Relaxed structures from a DFT study of interstitial Ga near the interface of amorphous HfO2 on amorphous In3GaZn2O8

They can include metastable forms and reference structures, such as a clean host or a free molecule. Learned potentials proposed many of the starting structures, and made any amorphous part.

A periodic cell (Ga11Hf40In30O160Zn20, charge +3), relaxed in r2SCAN:
261
Lattice="11 0 0 0 11 0 0 0 26.6804" pbc="T T T"
O 4.278 5.589 0.286
In 1.688 9.184 0.283
O 5.093 10.887 0.461
Ga 0.786 4.017 0.723
O 3.431 8.162 0.675
O 10.383 5.237 0.784
In 9.572 1.742 0.946
Zn 5.079 1.78 1.083
O 0.395 7.652 1.101
O 6.958 5.189 1.426
Zn 6.867 7.267 1.47
O 8.818 7.26 1.541
O 7.36 9.615 1.545
O 0.504 2.536 1.843
In 9.556 9.304 1.82
O 0.661 10.112 1.894
O 1.872 4.972 1.974
In 4.826 9.414 1.968
In 1.792 0.896 2.059
In 3.641 6.39 2.079
In 8.855 5.192 2.326
O 3.531 2.083 2.366
Zn 7.213 0.312 2.5
O 9.219 0.327 2.473
O 6.404 2.183 2.509
Zn 5.919 4.03 2.542
Ga 0.75 6.409 2.45
O 9.112 3.128 2.737
O 5.339 7.513 2.75
O 3.09 10.341 2.886
Zn 3.017 3.694 3.321
O 2.14 7.284 3.286
O 4.558 4.942 3.477
O 10.479 5.853 3.63
O 5.713 10.603 3.581
In 1.523 9.18 3.724
Zn 4.205 0.787 3.81
O 10.243 9.017 3.881
Zn 7.751 2.425 3.985
In 10.964 3.352 3.964
O 0.694 1.223 4.187
O 7.865 5.579 4.213
In 9.937 0.071 4.517
In 5.736 6.548 4.675
In 9.214 7.316 4.697
O 1.829 3.872 4.797
O 7.261 8.06 4.837
O 7.979 0.643 4.904
O 3.484 1.337 5.447
In 6.62 9.888 5.372
O 9.768 3.627 5.615
O 7.035 3.078 5.669
O 3.825 6.892 5.672
O 1.848 9.263 5.757
Ga 8.067 4.636 5.856
In 1.534 1.215 6.199
In 2.603 5.235 6.205
O 6.314 5.498 6.368
O 4.73 9.704 6.354
O 10.678 0.069 6.487
O 9.888 7.968 6.538
Ga 3.357 8.448 6.535
Ga 4.24 0.42 6.879
Zn 5.488 3.585 6.881
In 7.623 1.422 6.956
Zn 0.32 9.188 6.972
O 7.481 10.352 7.209
O 5.558 1.566 7.394
O 8.841 5.348 7.405
O 1.008 5.56 7.437
O 3.809 4.221 7.503
In 10.579 4.002 7.641
O 2.72 0.341 7.881
O 0.859 2.291 7.901
Ga 9.164 7.08 7.938
O 9.077 2.348 8.06
Zn 6.388 6.087 8.173
O 2.869 8.108 8.278
In 10.332 0.616 8.54
O 6.343 4.108 8.786
O 7.557 7.579 8.75
O 0.506 9.802 8.833
Zn 1.492 6.744 8.944
In 7.041 9.701 9.107
Zn 2.166 1.972 9.324
O 10.452 7.064 9.268
Zn 5.412 1.321 9.401
In 4.33 4.499 9.549
In 2.639 9.835 9.501
O 4.964 10.387 9.611
O 7.284 1.22 9.676
In 8.026 3.386 9.73
O 9.073 10.068 9.72
O 10.054 4.285 9.769
O 5.303 6.464 9.829
O 4.01 2.477 9.879
O 2.677 5.699 10.223
Ga 10.54 8.842 10.237
O 10.454 1.252 10.493
O 2.352 0.488 10.736
O 1.403 8.098 10.678
Ga 9.829 5.953 10.754
In 7.038 7.11 11.005
O 8.033 5.304 11.148
In 3.79 7.267 11.065
In 8.547 0.606 11.215
O 1.689 3.006 11.181
O 6.677 9.143 11.188
O 9.201 7.706 11.316
In 10.636 3.09 11.54
Ga 5.172 10.173 11.569
O 8.524 2.729 11.743
O 3.576 9.196 11.702
Zn 0.78 0.452 11.805
In 3.594 1.964 11.917
O 10.846 9.757 12.046
O 4.106 4.122 12.082
In 2.083 4.839 12.087
O 10.925 5.304 12.142
O 5.471 0.929 12.245
O 5.425 6.828 12.555
In 1.433 8.459 12.754
Zn 8.089 4.261 12.858
O 8.127 10.776 13.036
O 10.883 1.591 13.14
In 9.179 8.862 13.067
Ga 5.048 5.149 13.237
O 2.607 6.656 13.206
O 2.687 1.09 13.608
O 5.282 9.921 13.741
O 6.46 4.143 13.807
O 10.786 7.616 13.842
O 1.284 4.01 13.961
Zn 5.911 8.1 14.014
O 7.77 7.792 14.064
Hf 6.433 0.482 14.197
O 9.269 4.687 14.339
Hf 0.052 5.703 14.299
Zn 3.456 10.452 14.331
Zn 9.829 0.785 14.608
Hf 1.231 2.118 14.669
O 2.296 8.865 14.696
O 4.393 5.355 14.993
O 5.27 1.996 15.123
Hf 3.226 7.049 15.293
O 0.567 0.051 15.357
O 8.155 0.501 15.38
Zn 8.331 6.821 15.548
O 10.443 2.477 15.688
O 4.961 8.069 15.736
Hf 5.871 3.962 15.759
O 1.558 6.018 15.781
O 2.514 2.423 16.243
O 10.052 6.057 16.192
Hf 9.3 3.982 16.303
O 3.24 10.749 16.334
O 5.978 10.858 16.263
O 7.563 2.872 16.407
O 7.027 5.514 16.358
Hf 1.433 9.803 16.573
Hf 4.404 1.278 16.848
O 7.694 8.033 17.072
Hf 7.876 0.971 17.292
O 2.59 7.902 17.281
O 10.89 8.375 17.292
Hf 5.904 9.041 17.267
O 4.681 3.507 17.375
O 0.21 4.202 17.536
Hf 0.659 6.477 17.559
O 9.622 10.738 17.577
Hf 2.11 3.398 17.897
O 8.713 4.702 18.144
O 6.015 1.371 18.335
Hf 7.125 6.077 18.327
Hf 9.152 8.877 18.297
O 5.358 7.39 18.409
O 9.237 2.023 18.507
O 1.449 10.721 18.457
O 7.377 10.174 18.624
O 3.415 1.932 18.712
O 2.253 5.33 18.652
O 4.671 9.888 18.746
O 0.917 2.222 19.045
Hf 10.666 0.566 19.131
Hf 3.577 8.178 19.136
Hf 10.116 3.739 19.32
Hf 5.26 3.069 19.412
O 6.142 4.813 19.405
O 10.69 6.044 19.409
O 8.355 7.252 19.497
O 1.499 7.877 19.697
O 10.136 9.518 19.911
Hf 2.624 0.641 20.114
Hf 6.333 0.16 20.187
O 6.854 2.289 20.53
Hf 1.611 5.995 20.522
O 3.697 6.771 20.633
O 8.748 4.464 20.659
O 4.585 1.075 20.773
O 0.558 4.29 20.819
O 2.978 9.672 20.773
O 0.684 0.099 21.002
O 10.211 2.105 20.956
O 4.307 3.742 21.09
Hf 9.328 6.338 21.062
Hf 0.754 9.065 21.216
O 8.11 0.049 21.333
O 2.314 1.988 21.649
O 5.914 9.648 21.651
Ga 0.772 2.905 21.927
O 0.092 7.048 21.862
Hf 7.5 3.522 21.981
O 8.062 7.542 22.137
Hf 4.385 5.541 22.164
Hf 9.807 0.7 22.317
O 6.392 5.171 22.382
O 2.265 5.65 22.43
Hf 3.997 9.175 22.627
Hf 7.726 9.422 22.618
Hf 4.13 2.193 22.653
O 10.05 9.558 22.684
O 1.997 8.563 22.841
O 8.826 5.187 23.012
O 4.012 0.094 23.144
O 6.145 2.353 23.188
O 8.803 2.403 23.224
O 4.849 7.343 23.229
O 4.002 4.085 23.575
O 0.326 0.576 23.747
O 0.411 3.225 23.69
Hf 7.257 6.487 23.822
Hf 1.354 6.837 23.786
O 8.553 10.957 24.048
O 7.193 8.565 24.352
O 3.151 1.894 24.563
Hf 9.722 4.193 24.559
Hf 7.391 1.675 24.704
O 6.077 0.099 24.85
O 3.821 9.165 24.808
Hf 10.326 10.062 24.816
O 10.945 5.838 24.86
O 5.764 5.747 25.013
O 2.801 6.255 24.984
Hf 4.06 0.118 25.249
Hf 1.094 1.778 25.225
O 0.496 8.408 25.225
O 7.979 3.497 25.392
O 8.449 6.139 25.42
Hf 3.794 4.174 25.557
Hf 4.469 7.299 25.581
O 10.539 2.945 26.083
O 10.792 0.391 26.221
O 5.276 2.959 26.226
O 2.055 3.46 26.214
O 9.142 9.064 26.227
Hf 7.105 9.844 26.191
Zn 6.673 4.568 26.324
O 2.326 0.242 26.436
Hf 10.012 7.01 26.362
O 7.906 0.88 26.567
O 5.976 8.188 26.652

A periodic cell (Ga11Hf40In30O160Zn20, charge +3), relaxed in r2SCAN:
261
Lattice="11 0 0 0 11 0 0 0 26.6804" pbc="T T T"
O 4.344 5.748 0.326
In 1.736 9.291 0.329
O 5.106 10.999 0.518
O 3.491 8.274 0.721
Ga 0.844 4.1 0.768
O 10.499 5.393 0.887
In 9.63 1.84 0.987
Zn 5.079 1.877 1.097
O 0.42 7.787 1.14
O 6.998 5.298 1.424
Zn 6.909 7.392 1.454
O 7.437 9.675 1.501
O 8.86 7.347 1.574
In 9.63 9.388 1.831
O 0.571 2.635 1.924
O 1.941 5.058 2.009
In 4.86 9.512 1.993
O 0.711 10.213 1.954
In 1.844 0.973 2.121
In 3.668 6.495 2.123
In 8.883 5.266 2.328
Zn 7.239 0.394 2.384
O 3.568 2.165 2.419
Ga 0.749 6.471 2.435
O 9.252 0.404 2.5
O 6.418 2.251 2.531
Zn 5.953 4.109 2.494
O 9.131 3.201 2.753
O 5.385 7.607 2.768
O 3.134 10.408 2.97
Zn 3.032 3.794 3.329
O 2.141 7.343 3.307
O 4.601 5.013 3.472
O 5.787 10.682 3.581
O 10.515 5.894 3.666
Zn 4.288 0.886 3.82
In 1.57 9.237 3.786
O 10.284 9.067 3.917
Zn 7.771 2.426 3.975
In 10.972 3.425 3.984
O 0.702 1.28 4.235
O 7.887 5.609 4.223
In 9.964 0.115 4.537
In 5.757 6.567 4.672
In 9.238 7.354 4.692
O 1.849 3.88 4.832
O 8.013 0.661 4.938
O 7.276 8.067 4.893
In 6.643 9.912 5.364
O 3.5 1.366 5.456
O 9.758 3.623 5.642
O 7.028 3.065 5.66
O 3.848 6.866 5.747
Ga 8.054 4.63 5.837
O 1.874 9.174 5.843
In 1.539 1.317 6.212
In 2.595 5.23 6.247
O 6.287 5.451 6.339
O 4.743 9.689 6.375
O 10.715 0.069 6.518
O 9.873 7.96 6.564
Ga 3.397 8.412 6.616
Zn 5.463 3.548 6.839
Ga 4.233 0.41 6.857
In 7.618 1.42 6.943
Zn 0.301 9.183 6.973
O 7.484 10.346 7.226
O 5.558 1.535 7.406
O 8.78 5.333 7.419
O 0.961 5.538 7.445
O 3.785 4.148 7.504
In 10.51 3.985 7.675
O 2.703 0.367 7.854
O 0.821 2.306 7.933
Ga 9.098 7.073 7.931
O 9.045 2.298 8.103
Zn 6.418 6.002 8.137
O 2.964 8.071 8.427
In 10.3 0.566 8.557
O 7.497 7.557 8.748
O 6.338 4.02 8.78
O 0.498 9.734 8.87
Zn 1.34 6.64 8.987
In 7.014 9.681 9.111
O 10.336 6.998 9.296
Zn 5.395 1.275 9.397
Zn 2.097 2.017 9.362
In 2.612 9.928 9.442
In 4.338 4.404 9.542
O 4.908 10.354 9.625
O 7.251 1.124 9.746
O 5.299 6.364 9.743
O 9.051 9.996 9.743
In 7.981 3.292 9.786
O 9.984 4.224 9.806
O 3.977 2.403 9.893
O 2.654 5.593 10.167
Ga 10.48 8.758 10.249
O 10.405 1.187 10.516
In 3.691 7.358 10.568
O 2.276 0.478 10.745
O 1.288 7.881 10.691
Ga 9.731 5.871 10.802
In 6.952 7.034 10.998
O 1.633 2.964 11.173
O 7.937 5.212 11.213
O 6.612 9.081 11.173
In 8.523 0.511 11.276
O 9.097 7.613 11.356
In 10.589 3.016 11.595
O 3.476 9.103 11.605
Ga 5.098 10.091 11.585
Zn 0.716 0.331 11.815
O 8.474 2.641 11.804
In 3.538 1.902 11.926
In 2.051 4.794 12.048
O 10.785 9.633 12.047
O 4.061 4.032 12.087
O 10.853 5.202 12.165
O 5.415 0.878 12.289
O 5.298 6.752 12.479
In 1.331 8.279 12.737
Zn 8.033 4.161 12.934
O 10.809 1.463 13.146
In 9.107 8.742 13.115
O 8.085 10.68 13.113
Ga 4.982 5.1 13.218
O 2.232 6.423 13.398
O 2.629 0.942 13.571
O 5.181 9.812 13.641
O 1.232 3.834 13.929
O 6.384 4.109 13.896
O 10.664 7.492 13.898
Zn 5.797 7.986 13.918
Hf 6.324 0.396 14.199
O 7.665 7.772 14.185
Zn 3.333 10.261 14.246
Hf 0.061 5.578 14.318
O 9.246 4.551 14.401
Zn 9.726 0.664 14.622
Hf 1.187 1.97 14.639
O 2.183 8.718 14.64
O 4.282 5.271 14.961
O 5.211 1.911 15.307
Hf 3.046 6.932 15.304
O 0.403 10.874 15.344
O 8.014 0.592 15.414
Zn 8.287 6.662 15.542
O 4.834 7.909 15.639
O 10.475 2.362 15.7
Hf 5.745 3.937 15.8
O 1.51 5.763 15.904
O 5.809 10.601 16.114
O 2.534 2.259 16.207
O 10.015 5.943 16.223
O 3.061 10.557 16.227
Hf 9.339 3.821 16.372
O 6.87 5.49 16.43
O 7.477 2.925 16.475
Hf 1.258 9.689 16.642
Hf 4.263 0.942 16.855
Hf 5.766 8.844 17.124
O 7.588 7.845 17.174
Hf 7.81 1.016 17.331
O 2.342 7.806 17.275
O 10.701 8.29 17.386
O 4.359 4.001 17.567
O 0.216 4.137 17.619
Hf 0.578 6.43 17.6
O 9.451 10.729 17.683
Hf 2.108 3.32 17.799
O 9.302 2.134 18.246
O 8.733 4.678 18.174
O 5.941 1.309 18.258
O 4.986 7.281 18.32
Hf 7.318 5.974 18.353
Hf 8.999 8.873 18.392
O 4.459 9.939 18.428
O 7.172 10.014 18.517
O 1.292 10.678 18.451
O 3.45 1.88 18.602
O 2.318 5.247 18.703
Ga 4.246 5.586 18.734
O 0.996 2.173 19.114
Hf 10.518 0.609 19.214
O 5.926 4.921 19.331
Hf 10.138 3.713 19.45
Hf 3.474 8.38 19.424
Hf 5.288 2.902 19.52
O 10.75 5.915 19.503
O 8.403 7.229 19.552
O 1.537 7.824 19.892
O 10.013 9.563 20.016
Hf 5.902 10.662 20.022
Hf 2.492 0.807 20.101
O 3.707 6.453 20.441
O 6.922 2.536 20.481
O 4.577 1.111 20.691
O 9.872 2.015 20.699
O 8.707 4.57 20.651
Hf 1.522 5.83 20.689
O 5.005 9.02 20.833
O 2.72 9.867 20.775
O 0.635 0.265 21.014
O 4.301 3.737 21.098
O 0.519 4.051 21.066
Hf 9.337 6.37 21.205
Hf 0.683 9.19 21.269
O 7.271 10.628 21.403
O 2.321 1.987 21.744
O 0.133 7.005 21.929
Hf 7.595 3.543 22.042
O 8.081 7.632 22.137
Hf 0.311 2.176 22.153
Hf 4.438 5.541 22.262
O 6.443 5.224 22.387
O 2.341 5.789 22.513
Hf 4.188 2.194 22.686
Hf 3.914 9.205 22.654
Hf 8.21 9.555 22.711
O 1.985 8.656 22.847
O 10.237 9.426 22.824
O 4.232 0.103 23.115
O 8.873 5.323 23.055
O 6.246 2.399 23.21
O 4.805 7.407 23.192
O 8.998 2.616 23.279
O 4.066 4.094 23.611
O 0.612 0.71 23.75
O 0.504 3.302 23.847
Hf 7.29 6.605 23.835
Hf 1.368 6.947 23.877
O 7.263 8.672 24.278
O 8.643 10.946 24.251
O 3.258 1.893 24.58
Hf 9.778 4.229 24.588
Hf 7.56 1.719 24.686
Hf 10.521 10.274 24.745
O 3.818 9.232 24.838
O 6.157 0.231 24.927
O 10.956 5.949 24.902
O 5.761 5.833 24.989
O 2.831 6.334 25.041
Hf 4.153 0.161 25.296
Hf 1.207 1.902 25.319
O 0.622 8.536 25.264
O 8.041 3.551 25.443
O 8.444 6.269 25.471
Hf 3.865 4.323 25.609
Hf 4.505 7.408 25.637
Hf 7.282 9.928 26.124
O 10.874 0.566 26.242
O 10.605 3.112 26.203
O 9.294 9.167 26.223
O 2.174 3.541 26.298
Zn 6.75 4.682 26.31
O 5.297 3.152 26.352
Hf 10.045 7.137 26.379
O 2.411 0.329 26.508
O 7.963 0.991 26.625
O 6.072 8.294 26.578

A periodic cell (Ga11Hf40In30O160Zn20, charge +3), relaxed in HSE06:
261
Lattice="11 0 0 0 11 0 0 0 26.6804" pbc="T T T"
O 4.346 5.794 0.325
In 1.736 9.286 0.327
O 5.094 0.03 0.544
O 3.5 8.307 0.718
Ga 0.837 4.103 0.779
O 10.499 5.4 0.891
In 9.645 1.841 0.991
Zn 5.089 1.903 1.131
O 0.436 7.787 1.128
O 7.035 5.318 1.424
Zn 6.916 7.41 1.454
O 7.455 9.699 1.493
O 8.873 7.374 1.561
In 9.632 9.409 1.829
O 0.599 2.618 1.921
O 0.713 10.216 1.946
In 1.875 0.964 2.047
O 1.946 5.084 1.987
In 4.851 9.535 1.998
In 3.677 6.526 2.119
In 8.906 5.283 2.341
Zn 7.236 0.399 2.405
O 3.568 2.163 2.442
Ga 0.758 6.485 2.435
O 9.257 0.42 2.503
O 6.455 2.281 2.532
Zn 5.982 4.14 2.492
O 9.175 3.221 2.761
O 5.384 7.636 2.767
O 3.117 10.413 2.962
Zn 3.036 3.825 3.296
O 2.15 7.375 3.281
O 4.614 5.044 3.448
O 5.769 10.693 3.591
O 10.503 5.965 3.655
Zn 4.242 0.874 3.85
In 1.561 9.249 3.778
O 10.277 9.091 3.913
Zn 7.802 2.439 3.978
In 10.994 3.382 4.004
O 7.897 5.62 4.223
O 0.675 1.286 4.286
In 9.954 0.117 4.542
In 5.748 6.577 4.674
In 9.228 7.378 4.682
O 1.847 3.96 4.78
O 8.01 0.653 4.936
O 7.265 8.077 4.883
In 6.625 9.91 5.362
O 3.458 1.328 5.493
O 9.774 3.642 5.638
O 7.052 3.068 5.665
O 3.832 6.864 5.748
Ga 8.066 4.637 5.832
O 1.861 9.178 5.832
In 2.584 5.225 6.249
In 1.515 1.218 6.25
O 6.295 5.46 6.322
O 4.729 9.684 6.365
O 10.682 0.032 6.532
O 9.869 7.921 6.56
Ga 3.382 8.413 6.611
Zn 5.479 3.553 6.838
Ga 4.231 0.395 6.884
In 7.608 1.413 6.933
Zn 0.284 9.159 6.974
O 7.446 10.35 7.223
O 5.554 1.535 7.393
O 8.776 5.306 7.428
O 3.803 4.174 7.491
O 0.968 5.493 7.466
In 10.508 3.952 7.672
O 2.705 0.322 7.881
O 0.814 2.268 7.93
Ga 9.1 7.04 7.931
O 9.044 2.265 8.086
Zn 6.425 5.98 8.133
O 2.957 8.07 8.422
In 10.277 0.542 8.568
O 7.499 7.54 8.735
O 6.339 4.01 8.787
O 0.478 9.718 8.877
Zn 1.331 6.609 9.003
In 7.014 9.648 9.1
O 10.328 6.981 9.303
Zn 5.404 1.277 9.392
Zn 2.087 1.99 9.373
In 4.332 4.389 9.521
In 2.593 9.899 9.467
O 4.954 10.357 9.602
O 5.294 6.34 9.739
O 9.029 9.994 9.741
O 7.258 1.167 9.767
In 7.986 3.278 9.777
O 9.97 4.201 9.797
O 3.974 2.402 9.897
O 2.664 5.575 10.18
Ga 10.462 8.744 10.248
O 10.39 1.167 10.518
In 3.693 7.335 10.544
O 1.285 7.876 10.691
O 2.274 0.457 10.756
Ga 9.717 5.848 10.798
In 6.938 7.007 10.989
O 1.62 2.946 11.165
O 7.931 5.204 11.209
O 6.61 9.044 11.156
In 8.509 0.515 11.275
O 9.082 7.595 11.347
O 3.505 9.088 11.53
In 10.588 2.994 11.59
Ga 5.115 10.078 11.558
Zn 0.698 0.309 11.813
O 8.49 2.64 11.801
In 3.537 1.884 11.921
In 2.049 4.761 12.044
O 10.766 9.605 12.04
O 4.041 4.001 12.115
O 10.849 5.176 12.145
O 5.407 0.857 12.282
O 5.306 6.721 12.484
In 1.283 8.23 12.729
Zn 8.021 4.142 12.933
In 9.082 8.723 13.095
O 8.068 10.668 13.095
O 10.811 1.444 13.151
Ga 4.967 5.08 13.226
O 2.2 6.39 13.384
O 2.644 0.945 13.572
O 5.176 9.799 13.627
O 1.22 3.806 13.909
O 6.375 4.101 13.902
O 10.632 7.461 13.878
Zn 5.787 7.971 13.914
Hf 6.32 0.373 14.192
O 7.659 7.811 14.218
Zn 3.327 10.249 14.241
Hf 0.053 5.547 14.293
O 9.247 4.521 14.397
Zn 9.731 0.664 14.645
Hf 1.191 1.948 14.634
O 2.183 8.706 14.576
O 4.28 5.265 14.968
O 5.219 1.902 15.319
Hf 3.015 6.924 15.285
O 8.005 0.575 15.414
O 0.412 10.866 15.352
Zn 8.277 6.672 15.553
O 4.81 7.897 15.637
O 10.484 2.355 15.703
Hf 5.744 3.934 15.802
O 1.495 5.719 15.873
O 5.793 10.589 16.113
O 2.536 2.245 16.211
O 10.008 5.932 16.2
O 3.062 10.535 16.236
Hf 9.344 3.809 16.369
O 6.872 5.479 16.443
O 7.481 2.92 16.479
Hf 1.254 9.681 16.66
Hf 4.257 0.936 16.851
Hf 5.746 8.832 17.118
O 2.259 7.78 17.174
O 7.568 7.833 17.204
Hf 7.808 1.017 17.328
O 10.671 8.286 17.392
O 4.355 3.994 17.574
O 0.223 4.139 17.62
Hf 0.56 6.419 17.557
O 9.438 10.733 17.702
Hf 2.115 3.321 17.792
O 9.309 2.136 18.242
O 8.757 4.682 18.165
O 5.941 1.306 18.267
O 4.943 7.288 18.317
Hf 7.334 5.96 18.361
Hf 8.99 8.876 18.409
O 4.469 9.924 18.453
O 7.162 10.014 18.512
O 1.284 10.684 18.457
O 3.453 1.88 18.602
O 2.327 5.252 18.7
Ga 4.243 5.585 18.732
O 1.004 2.183 19.116
Hf 10.521 0.618 19.215
O 5.923 4.922 19.318
Hf 10.149 3.72 19.447
Hf 5.285 2.904 19.531
O 10.769 5.934 19.497
Hf 3.539 8.389 19.515
O 8.405 7.226 19.562
O 1.593 7.845 19.915
O 10.026 9.567 20.019
Hf 5.91 10.681 20.016
Hf 2.491 0.823 20.108
O 6.92 2.542 20.485
O 3.731 6.439 20.456
O 8.706 4.58 20.638
O 4.578 1.12 20.694
O 9.884 2.029 20.695
Hf 1.533 5.847 20.678
O 2.732 9.897 20.81
O 5.012 9.033 20.87
O 0.639 0.281 21.012
O 4.324 3.741 21.121
O 0.516 4.071 21.064
Hf 9.355 6.371 21.201
Hf 0.696 9.203 21.271
O 7.282 10.614 21.387
O 2.326 2.003 21.749
O 0.148 7.021 21.92
Hf 7.595 3.56 22.041
O 8.11 7.632 22.145
Hf 0.317 2.195 22.151
Hf 4.44 5.55 22.288
O 6.449 5.245 22.395
O 2.343 5.797 22.509
Hf 4.193 2.208 22.7
Hf 3.911 9.235 22.692
Hf 8.225 9.557 22.704
O 10.249 9.438 22.824
O 1.988 8.669 22.859
O 8.881 5.321 23.042
O 4.248 0.129 23.14
O 6.254 2.411 23.214
O 4.79 7.428 23.204
O 8.993 2.632 23.278
O 4.071 4.101 23.632
O 0.612 0.729 23.745
Hf 7.31 6.611 23.835
O 0.49 3.313 23.851
Hf 1.375 6.955 23.872
O 8.649 10.945 24.242
O 7.283 8.676 24.273
O 3.255 1.9 24.596
Hf 9.768 4.254 24.6
Hf 7.577 1.726 24.678
Hf 10.533 10.287 24.742
O 3.823 9.261 24.849
O 6.167 0.248 24.95
O 10.968 5.964 24.904
O 5.773 5.862 24.992
O 2.846 6.352 25.034
Hf 4.163 0.186 25.321
Hf 1.2 1.928 25.308
O 0.634 8.553 25.264
O 8.03 3.56 25.432
O 8.475 6.251 25.453
Hf 3.851 4.359 25.624
Hf 4.518 7.433 25.638
Hf 7.309 9.941 26.12
O 10.886 0.584 26.23
O 10.597 3.124 26.212
O 9.314 9.18 26.219
O 2.162 3.562 26.295
Zn 6.748 4.69 26.315
O 5.268 3.204 26.402
Hf 10.055 7.147 26.389
O 2.411 0.334 26.53
O 7.998 1.003 26.609
O 6.085 8.322 26.572
